Formula	System	Method	Remark	Result
bare Mo(110)	Br atom (bonded to Hf, and to 3 Mo of the surface; one of 2 alike) of intact adsorbed HfBr4, coverage 0.89 per nm²	PBEsol ΔSCF on r2SCAN+rVV10 geometries	its lab check passed, but had no case like this; partly dissociated, with a bond stretched by over 18%	binding energy of the Br 3d5/2 photoemission line (zero at the Fermi level, calibrated using one measured line) 69.97 eV
hydroxyl-covered (0001) face of alpha-Al2O3 bearing 15.3 bridged OH groups per square nanometre	Br atom (in Br3Hf; bonded to Hf; accepting an H bond from O; Br-Hf 2.61 Å) of the adsorbed product of the step O-H* + HfBr4 → O-HfBr3* + HBr, coverage 0.73 per nm²	r2SCAN ΔSCF on r2SCAN+rVV10 geometries	its lab check passed, but had no case like this; the product may have lower forms	Br 3d5/2 core-electron binding energy (CEBE) from the adsorbate-free substrate's vacuum level on a scale anchored to one measured line 72.69 eV
Ru(0001)-p(2×2)-O (θ = 1/4, hcp sites)	Br atom (bonded to Hf, and to Ru of the surface) of intact adsorbed HfBr4, coverage 0.99 per nm²	r2SCAN ΔSCF on r2SCAN+rVV10 geometries	its lab check passed, but had no case like this; partly dissociated, with a bond stretched by over 18%; a bond of the surface opens	binding energy of the Br 3d5/2 photoemission line (zero at the Fermi level, calibrated using one measured line) 69.00 eV
hydroxylated m-HfO2(-111) with terminal and bridging OH coverages of 2.3 and 2.3 nm⁻²	Br atom (bonded to Hf) of intact adsorbed HfBr4, coverage 0.76 per nm²	PBEsol ΔSCF on r2SCAN+rVV10 geometries	its lab check passed, but had no case like this; at best metastable, as a reacted form is lower; a bond of the surface opens	Br 3d5/2 core-electron binding energy (CEBE) from the adsorbate-free substrate's vacuum level on a scale anchored to one measured line 73.61 eV
(0001)-oriented 4H-SiC with a single OH attached to every outermost silicon atom	Br atom (bonded to Hf; accepting an H bond from O; one of 4 alike) of intact adsorbed HfBr4, coverage 1.02 per nm²	r2SCAN ΔSCF on r2SCAN+rVV10 geometries	its lab check passed, but had no case like this; an idealized termination	Br 3d5/2 core-electron binding energy (CEBE) from the adsorbate-free substrate's vacuum level on a scale anchored to one measured line 72.72 eV
clean Cu(111) surface	Br atom (in Br3Si; bonded to Si, and to Cu of the surface; one of 2 alike) of reacted SiBr4 (split into Br3Si (on Cu) and Br (on Cu)), coverage 1.14 per nm²	PBEsol ΔSCF on r2SCAN+rVV10 geometries	its lab check passed, but had no case like this; other products may be lower	binding energy of the Br 3d5/2 photoemission line (zero at the Fermi level, calibrated using one measured line) 69.04 eV
gaseous silicon tetrabromide (SiBr4)	Br atom (bonded to Si; one of 4 alike), isolated molecule	PBEsol ΔSCF on r2SCAN+rVV10 geometries	-	vacuum-referenced Br 3d5/2 core-level binding energy calibrated against one experimental peak 76.52 eV; Br 3d5/2 XPS chemical shift referenced to the Br atom bonded to H in the free HBr molecule -0.84 eV
amorphous InGaZnO4 with 6.9 OH per nm²	Br atom (bonded to Ga of the surface; accepting an H bond from O) of reacted HBr (split into Br (on Ga) and H (on O)), coverage 0.86 per nm²	PBEsol ΔSCF on r2SCAN+rVV10 geometries	its lab check passed, but had no case like this; one small patch, and a learned potential made the glass; the surface is metastable, as it has a lower form; other products may be lower	Br 3d5/2 core-electron binding energy (CEBE) from the adsorbate-free substrate's vacuum level on a scale anchored to one measured line 74.07 eV
gaseous tantalum pentabromide (TaBr5)	Br atom (bonded to Ta; Br-Ta 2.42 Å; one of 3 alike), isolated molecule	PBEsol ΔSCF on r2SCAN+rVV10 geometries	its lab check passed, but lacked some of these elements	vacuum-referenced Br 3d5/2 core-level binding energy calibrated against one experimental peak 76.15 eV; Br 3d5/2 XPS chemical shift referenced to the Br atom bonded to H in the free HBr molecule -1.21 eV
gaseous boron tribromide (BBr3)	Br atom (bonded to B; one of 3 alike), isolated molecule	PBEsol ΔSCF on r2SCAN+rVV10 geometries	-	vacuum-referenced Br 3d5/2 core-level binding energy calibrated against one experimental peak 76.70 eV; Br 3d5/2 XPS chemical shift referenced to the Br atom bonded to H in the free HBr molecule -0.66 eV